First-principles data

Calculations on an added La atom in organosilicate glass (SiCOH), methyl-to-silicon ratio 2:3 (charge q = +1, EF − E_VBM = Eg/2, mean of the per-cell minimum-energy sites) with HSE06 on r2SCAN geometries (remark: not checked against measurements; the glass is a bond-switching model) yield a solution energy relative to a free La atom of -4.84 eV.

With PBEsol on r2SCAN geometries, we obtain for interstitial Co in amorphous CaMgSi₂O₆ (charge q = -1, EF − E_VBM = Eg/2, mean of the per-cell minimum-energy sites) (remark: not checked against measurements; a learned potential made the glass; an electronic state is unsure; this method may prefer other sites) an insertion energy relative to bulk Co of 4.38 eV and a solution energy relative to a free Co atom of -1.44 eV.